Simulation summary

Within rev-vdW-DF2, an ordered monolayer of the carboxylic acid C7H6O2 (R-COOH → RCOO* + ½ H2, R = phenyl) on Ta(110) (clean surface) (coverage 5.21 molecules nm⁻², 2 per surface cell) (remark: a carboxylate has bent over, and binds through its carbon too) is found to have an average number of bonds between adsorbate and surface, N_b of 7 per molecule, a mean O_ads–Ta_surf bond length of 2.17 Å and a mean C_ads–Ta_surf bond length of 2.59 Å.

An ordered monolayer of the carboxylic acid C3H6O2 (R-COOH → RCOO* + ½ H2, R = ethyl) on Au(111) (clean surface) (coverage 3.92 molecules nm⁻², 2 per surface cell) was studied in rev-vdW-DF2 (remark: without the herringbone reconstruction), where its average number of bonds between adsorbate and surface, N_b equals 2 per molecule and its mean O_ads–Au_surf bond length equals 2.23 Å.